DFT results

Compound, Space group, Theory, Density [g/cm³], Energy above competing phases [meV/atom], Cohesive energy [eV/atom]
LaGa₃O₆ (lanthanum gallium oxide), Pbca, r²SCAN, 6.03, 32, 5.44